Calculated properties

r2SCAN with spin–orbit coupling run on AlPSe2S2 in P222, orthorhombic finished: intrinsic carrier density at 900 K = 2.4e+15 per cm³